Simulation summary

[DFT (r2SCAN)] IrPtZnGa (space group F-43m): 5d orbital population per Ir atom (occupied states) = 8.3, occupied Ir 5d band centre relative to E_F = -3.22 eV, 5d orbital population per Pt atom (occupied states) = 9.1, occupied Pt 5d band centre relative to E_F = -4.32 eV, 3d orbital population per Zn atom (occupied states) = 10, occupied Zn 3d band centre relative to E_F = -7.96 eV
[DFT (r2SCAN)] Mg6Au5Sn (space group Immm): 5d orbital population per Au atom (occupied states) = 9.8, occupied Au 5d band centre relative to E_F = -5.09 eV, 5s orbital population per Sn atom (occupied states) = 1.8, occupied Sn 5s band centre relative to E_F = -7.66 eV, 5p orbital population per Sn atom (occupied states) = 3.9, occupied Sn 5p band centre relative to E_F = -3.24 eV